DFT results

* low-density a-InGaZnO4 (ρ = 4.75 g/cm³), Zn atom (bonded to 4 O at 1.82 to 2.04 Å), defect-free, quenched sample 5: r2SCAN (remark: such values missed their lab check; a learned potential made the glass) C_Q(⁶⁷Zn) -29.3 MHz, quadrupolar asymmetry parameter ηQ 0.18